DFT results

Crystal & Symmetry & Case & lab value & Functional & Result \\
\hline
Zr-Pt compound Zr3Pt & Pm-3n, #223 & - & - & DFT-r2SCAN & calculated density 9.66 g cm⁻³; energy above the lowest-energy combination of other phases 31 meV/atom; E_coh per atom 6.29 eV/atom; electronic density of states at the Fermi level N(EF) 1.21 per eV per atom \\
manganese oxide (Mn5O4) & Cm, #8 & - & - & DFT-r2SCAN & calculated density 5.44 g cm⁻³; energy above the lowest-energy combination of other phases 158 meV/atom; E_coh per atom 4.60 eV/atom \\
lithium hafnium nitride (Li2Hf3N4) & Immm, #71 & - & - & DFT-r2SCAN & calculated density 9.24 g cm⁻³; energy above the lowest-energy combination of other phases 78 meV/atom; E_coh per atom 6.15 eV/atom; electronic density of states at the Fermi level N(EF) 0.16 per eV per atom \\
lanthanum niobate & Pnma, #62 & - & LaNbO4 (monoclinic, C2/c): density 5.906 g/cm³ (powder, X-ray density, XRD unit cell) & r²SCAN+rVV10 & calculated density 5.95 g cm⁻³; E_coh per atom 7.17 eV/atom \\
cesium scandium hafnium nitride (CsSc2Hf2N5) & R-3m, #166 & - & - & DFT-r2SCAN & calculated density 7.90 g cm⁻³; energy above the lowest-energy combination of other phases 20 meV/atom; E_coh per atom 6.29 eV/atom \\
V2Ru2OsTe & I-4m2 & - & - & DFT-r2SCAN & calculated density 9.55 g cm⁻³; E_coh per atom 5.63 eV/atom; electronic density of states at the Fermi level N(EF) 0.293 per eV per atom \\
Pb4Ir3WO14 & R-3m & - & - & DFT-r2SCAN & calculated density 10.69 g cm⁻³; energy above the lowest-energy combination of other phases 96 meV/atom; E_coh per atom 4.94 eV/atom; electronic density of states at the Fermi level N(EF) 0.34 per eV per atom \\
tantalum niobium carbide (TaNbC2) & Fd-3m, #227 & - & - & DFT-r2SCAN & calculated density 11.06 g cm⁻³; energy above the lowest-energy combination of other phases 17 meV/atom; E_coh per atom 8.07 eV/atom; electronic density of states at the Fermi level N(EF) 0.35 per eV per atom \\
monoclinic lithium zirconate & - & - & density 4150 kg/m³, or 4.15 g/cm³ (298 K, theoretical density) & DFT-r2SCAN & calculated density 4.19 g cm⁻³; energy above the lowest-energy combination of other phases -18 meV/atom; E_coh per atom 5.85 eV/atom \\
alpha-germanium monosulfide & - & - & density 4.24 g/cm³ (orthorhombic, single crystal, calculated from X-ray cell) & r²SCAN+D4 & calculated density 4.09 g cm⁻³; energy above the lowest-energy combination of other phases 16 meV/atom \\
iron aluminum oxide (FeAl31O48) & P1, #1 & - & - & DFT-r2SCAN & calculated density 4.12 g cm⁻³; energy above the lowest-energy combination of other phases 106 meV/atom; E_coh per atom 6.31 eV/atom \\
Mn4GeSi & P4mm, #99 & - & - & DFT-r2SCAN & calculated density 6.24 g cm⁻³; E_coh per atom 3.80 eV/atom; electronic density of states at the Fermi level N(EF) 0.398 per eV per atom \\
V-W-Hg compound V2W3Hg & P4/nmm, #129 & - & - & DFT-r2SCAN & calculated density 14.77 g cm⁻³; energy above the lowest-energy combination of other phases 106 meV/atom; E_coh per atom 5.59 eV/atom; electronic density of states at the Fermi level N(EF) 0.56 per eV per atom \\
Sc3Ge6SbTe12 & P-1, #2 & - & - & r²SCAN+rVV10 & calculated density 5.80 g cm⁻³; E_coh per atom 3.67 eV/atom \\
TiBr2 & R3m & - & TiBr2 (CdI2 type, P-3m1): density 4.66 g/cm³ (X-ray diffraction) & rev-vdW-DF2 & calculated density 5.08 g cm⁻³ \\
MnInP2O8 & P-1, #2 & - & - & r²SCAN+U & calculated density 4.32 g cm⁻³ \\
La3Ti4O12 & Im-3 & - & - & DFT-r2SCAN & calculated density 5.60 g cm⁻³; energy above the lowest-energy combination of other phases 23 meV/atom; E_coh per atom 6.96 eV/atom; electronic density of states at the Fermi level N(EF) 0.23 per eV per atom \\
Sc2HfTaN4 & P4/mmm & - & - & DFT-r2SCAN & calculated density 9.47 g cm⁻³; energy above the lowest-energy combination of other phases 100 meV/atom; E_coh per atom 7.08 eV/atom; electronic density of states at the Fermi level N(EF) 0.27 per eV per atom \\
potassium thallium indium telluride (KTl3In4Te8) & P422, #89 & - & - & r²SCAN+rVV10 & calculated density 6.71 g cm⁻³; energy above the lowest-energy combination of other phases -2 meV/atom; E_coh per atom 2.99 eV/atom \\
Sr-Ir-Be compound Sr2IrBe & R3m, #160 & - & - & r²SCAN+rVV10 & calculated density 5.47 g cm⁻³; energy above the lowest-energy combination of other phases 40 meV/atom; E_coh per atom 4.12 eV/atom; electronic density of states at the Fermi level N(EF) 0.69 per eV per atom \\
cobalt nickel silicide (Co3NiSi10) & P-3m1, #164 & - & - & DFT-r2SCAN & calculated density 4.55 g cm⁻³; energy above the lowest-energy combination of other phases 50 meV/atom; E_coh per atom 4.99 eV/atom; electronic density of states at the Fermi level N(EF) 0.27 per eV per atom \\
AlYB2O6 & C2/c, #15 & - & - & DFT-r2SCAN & calculated density 4.50 g cm⁻³; energy above the lowest-energy combination of other phases 49 meV/atom; E_coh per atom 6.84 eV/atom \\
W-Pt-Ag compound WPtAg & P2/m, #10 & - & - & DFT-r2SCAN & calculated density 16.94 g cm⁻³; energy above the lowest-energy combination of other phases 160 meV/atom; E_coh per atom 5.52 eV/atom; electronic density of states at the Fermi level N(EF) 0.63 per eV per atom \\
Cr & Im-3m & no spin & Cr (Im-3m): cohesive energy 4.11 eV per atom (sublimation energy); Cr (bcc, Im-3m): density 7.19 g/cm³ (293 K) & DFT-r2SCAN & calculated density 7.63 g cm⁻³; E_coh per atom 3.23 eV/atom; electronic density of states at the Fermi level N(EF) 0.585 per eV per atom \\